First-principles data

RPA@PBEsol gives FeCo3B2 (space group Fmm2) (remark: doubtful: it includes the strain energy of another functional's geometry) an energy of mixing from Fe2B and Co2B in the I4/mcm structure of -4.342 meV/atom.